Simulation summary

[PBEsol] orthorhombic Mo2Nb (Cmcm): average volume per atom = 16 Å3/atom
[r2SCAN+D4] cubic Cs3OI (Pm-3m): enthalpy of formation = -1.5 eV atom⁻¹